Calculated properties

r²SCAN+rVV10 gives Ge(110) with top-site H termination (one H per top Ge atom) and 2.2 Br per nm² substituted for H (A = 1.36 nm² per surface cell) a mean net atomic charge (Bader) of added Br with 1 Ge neighbours of -0.48 e and a d(Br-Ge), mean for added Br bonded to 1 Ge of 2.356 Å.